Calculated properties

| compound | symmetry | theory | ω_p,mid/ω_p,min |
|---|---|---|---|
| Cs2Rh2Cd4Br | P4/mmm | r2SCAN meta-GGA | 10.4 |